Computed values

Q: What does hybrid DFT (HSE06) give for an orthorhombic Bi₂Ti(100) slab in Fddd (film thickness 5.7 Å)?
A: The DOS within ~0.2 eV of EF is 0.374 states/eV per atom.

Task: estimate the PBEsol+SOC result for a (010)-oriented slab of ScZn₃Zr (slab thickness of about 13 Å, indexed in the ordered cell, Sc atoms nearest the surface replaced with Lu).
Answer: DOS within ~0.2 eV of EF 0.731 states/eV per atom

Q: What does hybrid DFT (HSE06) give for a cubic Al₂NiRh(110) slab in Fm-3m (film thickness 12.4 Å)?
A: The DOS within ~0.2 eV of EF is 0.366 states/eV per atom.

Task: estimate the hybrid DFT (HSE06) result for a cubic CoRuScZr(110) slab in F-43m (film thickness 6.7 Å) (remark: doubtful).
Answer: DOS within ~0.2 eV of EF 0.637 states/eV per atom

Q: What does DFT-PBEsol give for hexagonal Hf₂Zr₇ in P-62m?
A: The DOS within ~0.2 eV of EF is 1.111 states/eV per atom, the Voigt–Reuss–Hill shear modulus is 40.35 GPa, the isotropic Young's modulus in the Voigt–Reuss–Hill (VRH) scheme is 106.9 GPa, the elastic constant C11 is 163.6 GPa, the elastic constant C12 is 90.90 GPa and the elastic constant C13 is 52.37 GPa.

Task: estimate the hybrid DFT (HSE06) result for a (100)-oriented slab of InScZr (approximately 8 Å thick, with Tl on the outermost In sites).
Answer: DOS within ~0.2 eV of EF 0.674 states/eV per atom

Q: What does r2SCAN+rVV10 give for cubic Cr₂VW in Fm-3m?
A: The DOS within ~0.2 eV of EF is 0.541 states/eV per atom and the ⟨vF⟩ is 5.177 10⁵ m/s.

Q: What does DFT (LDA) give for the (001) surface of TaPd2 in I4/mmm (8.4 Å film)?
A: The DOS within ~0.2 eV of EF is 0.956 states/eV per atom.